r²SCAN run on CdSe (cadmium selenide) (P6_3mc, no. 186), wurtzite structure, in tension along [10-10], other stresses relaxed finished: minimum Cd–Se distance at maximum stress among atoms that are neighbors in the unstrained crystal = 2.65 Å, maximum Cd–Se bond length at peak stress (bonds as defined in the unstrained crystal) = 2.94 Å